First-principles data

| crystal | symmetry | functional | density of states within about 0.2 eV of the Fermi level [states/eV per atom] |
|---|---|---|---|
| orthorhombic LaCr2B6 | Immm | r2SCAN meta-GGA | 0.422 |
| SnGe3 | R3m | DFT-LDA | 0.073 |